DFT results

PBEsol+DMFT predicts that Zr2PdSb3 [P-4m2] has a largest long-lived d-shell local moment in the paramagnetic state of 0.027 μ_B, a largest unscreened (instantaneous) d-shell local moment of 0.752 μ_B and a ratio of the quasiparticle effective mass to the band mass of 1.007.

r²SCAN gives Mg6CuZn [#139] a density of 2.947 g cm⁻³, a mean distance to the closest neighbouring atom of 2.859 Å, a lattice parameter along the a axis of 4.505 Å, a lattice constant c of 15.26 Å and an average distance from the Cu site to its 8 nearest neighbors of 2.761 Å.

HSE gives PdPt2Pb2 [#166] a mean atomic volume of 21.1 Å^3/atom.

HSE predicts that RhPtCu4 [P4/mmm] has an E_form of -0.04 eV/atom.

r2SCAN+rVV10 gives TiIn3 [#139] a calculated band gap Eg of 0.00 eV.

GGA-PBEsol gives LaAu4Pd [#216] a bulk elastic modulus of 137 GPa.

TM predicts that Sc6Ga2O [#225] has a near-Fermi-level density of states (DOS, window half-width ≈ 0.2 eV) of 1.037 states/eV per atom.

WC predicts that Ca3ZnN2O [#123] has a mh* (harmonic average over directions) of 0.668 m_0.

TM predicts that HfCoCuSi2 [#119] (on the lattice of HfRhCuSi2) has a near-Fermi-level density of states (DOS, window half-width ≈ 0.2 eV) of 0.661 states/eV per atom.

PET-OMAD-S (machine-learned potential) gives HfPt2Ga [#194] (-0.75% biaxial strain in the (11-20) plane) a mean atomic volume of 16.6 Å^3/atom.

rSCAN predicts that K2Be2PAs [#187] has an E_form of -0.54 eV/atom.

r2SCAN+D3(BJ) predicts that YAlCl6 [#5] has an electron band mass of 1.28 m_0.

DD-RSH-CAM gives ZnN6 [#5] (+3% uniaxial strain along [100]) a calculated band gap Eg of 6.93 eV.

r2SCAN-L gives Hf2ZrCN2 [#139] a mean atomic volume of 12.1 Å^3/atom.

mBEEF gives CoNiCu10 [#12] an E_form of 0.02 eV/atom.

HSE predicts that Sc2SbTe [#123] has an E_form of -1.23 eV/atom.

r²SCAN predicts that Pt3Cu2 [R-3m] (at 4 GPa) has a mean atomic volume of 13.7 Å^3/atom.

HISS gives TaRu3In2 [#123] a mean atomic volume of 15.9 Å^3/atom.

GGA-PBEsol predicts that InGa2B2P5 [#160] has a mean atomic volume of 17.5 Å^3/atom.

evGW@r2SCAN predicts that BaSrMgP2 [#8] has a calculated band gap Eg of 1.95 eV.

SCAN gives TlAlPAs [P-4m2] (remark: doubtful: it includes the strain energy of another functional's geometry) an E_form of -0.24 eV/atom.

SevenNet-l3i5+D3(BJ) (machine-learned potential) gives Li2ZrCl6 [R-3] an elastic stiffness c44 of 5.04 GPa and a Poisson's ratio (Hill) of 0.219.

r²SCAN gives BaIn2TeSe3 [#5] (-2% biaxial strain in the (100) plane) a low-frequency dielectric constant of 11.1.

r²SCAN gives Cd2HgBe2Te5 [R3m] a mean atomic volume of 30.1 Å^3/atom.